DFT results

Calculations on the P–vacancy complex (P_Si–V_C) in beta-silicon carbide (3C polytype, charge 0, spin 1/2, about Cs symmetry, nucleus: Si with 4 C at 1.88 to 1.89 Å, 3.05 Å from the atom with the most spin, mean of 2 alike) with hybrid DFT (HSE06) (remark: the isotropic part lacks core polarization) yield a ²⁹Si A-tensor principal component of least magnitude of -17.6 MHz, an intermediate-magnitude principal value of the ²⁹Si hyperfine tensor of -18.1 MHz and a largest-magnitude principal component of A(²⁹Si) of -22.8 MHz. Calculations on an In atom (with a share of the trapped electrons; neighbours O at 2.14, 2.16 and 2.16 Å; H at 2.01 Å; nearest metal Zn at 2.76 Å; 1.71 Å from the defect) at an O vacancy holding one H (charge -1; as H on metal; the missing O was bonded to 4 In; nearest metals In at 1.7 Å, In at 2.4 Å, In at 2.5 Å, In at 2.5 Å and Zn at 2.8 Å) in amorphous In-Zn oxide (In:Zn = 2:1) with r2SCAN ΔSCF (remark: not checked against measurements; a learned potential made the glass; it may ionize in a larger cell; metals trap two of the electrons, and in HSE06 such forms are almost never as stable as charge +1; includes a lasting rearrangement of the glass; without the cell's charged background, about 0.2 eV higher per unit of positive charge) yield an In 3d core-level shift (CLS) from the mean In binding energy in the pristine film of -0.41 eV.